First-principles data

Y₂Sc₂O (#123), neutral scandium vacancy (12-fold site), 30-atom supercell, referenced to the pure elements | HSE06 (remark: doubtful: it includes the strain energy of another functional's geometry) | energy of formation: 1.89 eV
BaW₄O₁₂ (#229), tin replacing tungsten, on 1 of 8 sublattice sites | rev-vdW-DF2 | electronic density of states near the Fermi level (within about 0.4 eV): 0.091 states/eV per atom
Y₈C₄Bi (#12), (110) face, t_film = 10.4 Å | r2SCAN+D3(BJ)-ATM+SOC | electronic density of states near the Fermi level (within about 0.2 eV): 0.720 states/eV per atom
Zr₃PtPd₂Al₃ (#157) | optB88-vdW | electronic density of states near the Fermi level (within about 0.4 eV): 0.696 states/eV per atom
Co₂Ag₂Cu (#12), (001) face, t_film = 16.6 Å | optPBE-vdW | net magnetic moment μ: 0.64 μ_B/atom
AgIn₅ (#65) | PBEsol | mean atomic volume: 23.6 Å3/atom
YMnAl₃ (#221) | PBEsol | VRH Poisson's ratio: 0.288 | longitudinal sound velocity vl (polycrystalline): 6.177 km/s | vt (polycrystal): 3.368 km/s | Debye temperature from elastic wave velocities: 424.6 K
CaLaSi₂, (001)-oriented film, ca. 13 Å thick, in the ordered crystal's own setting, outermost Si sites occupied by Sn | HSE06 | electronic density of states near the Fermi level (within about 0.2 eV): 0.389 states/eV per atom